Simulation summary

tetragonal Na₅CuO₂Te [P4/mmm, tetragonal] / r2SCAN meta-GGA / density ρ 3.06 g/cc / energy relative to the most stable decomposition products -21 meV atom⁻¹ / atomisation energy per atom 3.14 eV per atom
anatase-type SnO2 [I41/amd] / r2SCAN meta-GGA / density ρ 6.13 g/cc / energy relative to the most stable decomposition products 86 meV atom⁻¹ / atomisation energy per atom 4.76 eV per atom [measured: SnO2 (P42/mnm): cohesive energy = 1381.1 kJ/mol (standard enthalpy of atomisation at 298 K); SnO2 (phase not stated): density = 6950 kg/m³ (tetragonal)]
trigonal K₄B₃N₃ [P321, trigonal] / r2SCAN meta-GGA / density ρ 1.14 g/cc / energy relative to the most stable decomposition products 46 meV atom⁻¹ / atomisation energy per atom 4.42 eV per atom / DOS at the Fermi level 0.27 per eV per atom
tetragonal Na₂SrSbH [I4/mcm, tetragonal] / r²SCAN+rVV10 / density ρ 3.57 g/cc / atomisation energy per atom 2.59 eV per atom
rhombohedral TlGa(BO₃)₂ [R3̄, rhombohedral] / r2SCAN meta-GGA / density ρ 6.54 g/cc / energy relative to the most stable decomposition products -8 meV atom⁻¹ / atomisation energy per atom 5.47 eV per atom
trigonal KCaAlF₆ [P312, trigonal] / r2SCAN meta-GGA / density ρ 2.55 g/cc / atomisation energy per atom 5.11 eV per atom
monoclinic Rb₂GeSe₃ [C2/m, monoclinic] / r2SCAN meta-GGA / density ρ 3.81 g/cc / energy relative to the most stable decomposition products -24 meV atom⁻¹ / atomisation energy per atom 3.19 eV per atom
tetragonal YAu₂Al₂ [I4/mmm, tetragonal] / r2SCAN meta-GGA / density ρ 9.07 g/cc / energy relative to the most stable decomposition products 6 meV atom⁻¹ / atomisation energy per atom 4.40 eV per atom / DOS at the Fermi level 0.43 per eV per atom
cubic LiHfRh₂ [Fm3̄m, cubic] / r2SCAN meta-GGA / density ρ 10.96 g/cc / energy relative to the most stable decomposition products -51 meV atom⁻¹ / atomisation energy per atom 5.44 eV per atom / DOS at the Fermi level 0.42 per eV per atom
cubic SrMgZnTe [F4̄3m, cubic] / r²SCAN+rVV10 / density ρ 4.54 g/cc / energy relative to the most stable decomposition products 697 meV atom⁻¹ / atomisation energy per atom 2.37 eV per atom / DOS at the Fermi level 0.80 per eV per atom
Li2MgPb3 [P4/mmm] / r2SCAN meta-GGA / density ρ 7.78 g/cc / energy relative to the most stable decomposition products 11 meV atom⁻¹ / atomisation energy per atom 2.47 eV per atom / DOS at the Fermi level 0.32 per eV per atom
Co2GaAl [Fm-3m] / r2SCAN meta-GGA / density ρ 7.74 g/cc / energy relative to the most stable decomposition products 2 meV atom⁻¹ / atomisation energy per atom 4.33 eV per atom / DOS at the Fermi level 0.21 per eV per atom